DFT results

N vacancy close to the Si(001)/Si2N2O interface, 2.6 Å into the amorphous Si2N2O from interface 2, at a site bonded to 3 Si by HISS (remark: one site in one model; shallow levels aren't counted; the defect moves or rebonds away from this site; a lower state of another sort isn't counted) -> equilibrium trap charge state with EF at Ev of Si 1 e, q(EF = EC), Si 0.00 e
Si dangling bond with two Si and one O back bonds near the interface of Si(001) with a Hf0.5Zr0.5O2/SiO2 stack, 0.6 Å into the Si from interface 1, the upper (001) face of Si against SiO2 by HISS (remark: one site in one model; shallow levels aren't counted) -> equilibrium trap charge state with EF at Ev of Si 1 e, q(EF = EC), Si 0.00 e
interstitial H near the interface of Si4O5N2 on Si(001), 0.9 Å into the Si from interface 2, bonded to 1 N at charge +1, bonded to 1 Si at charge -1 by HISS (remark: one site in one model; shallow levels aren't counted; its depth differs with its charge) -> equilibrium trap charge state with EF at Ev of Si 1 e, q(EF = EC), Si -1 e
interstitial H near the interface of HfO2/SiO2 on Si(110), 1.7 Å into the amorphous SiO2 from interface 4, the lower (110) face of Si against SiO2, bonded to 1 O at charge +1, bonded to 2 Hf at charge -1 by TASK (remark: one site in one model; shallow levels aren't counted; its depth differs with its charge) -> equilibrium trap charge state with EF at Ev of Si 1 e, q(EF = EC), Si -1 e
interstitial H near the Si(110)/SiO2 interface, 1.5 Å into the Si from interface 1, bonded to 2 Si at charge +1, bonded to 1 Si at charge -1 by HISS (remark: one site in one model; shallow levels aren't counted; its depth differs with its charge) -> equilibrium trap charge state with EF at Ev of Si 1 e, q(EF = EC), Si -1 e
Si dangling bond back-bonded to three Si atoms near the interface of a Si(001)/SiO2/Al2O3 stack, 0.5 Å into the Si from interface 1, the upper (001) face of Si against SiO2 by TASK (remark: one site in one model; shallow levels aren't counted) -> equilibrium trap charge state with EF at Ev of Si 0.00 e, q(EF = EC), Si -1 e
near-interface N-Si2 dangling bond in the Si3N4/Si(001) system, 0.1 Å into the amorphous Si3N4 from interface 2 by HISS (remark: one site in one model; shallow levels aren't counted) -> equilibrium trap charge state with EF at Ev of Si 0.00 e, q(EF = EC), Si -1 e
Si dangling bond (backed by two Si and one O) with P in place of the Si near the interface of HfO2 on Si(001), 0.5 Å into the Si from interface 1, the upper (001) face of Si against HfO2 by HISS (remark: one site in one model; shallow levels aren't counted) -> equilibrium trap charge state with EF at Ev of Si 0.00 e, q(EF = EC), Si -2 e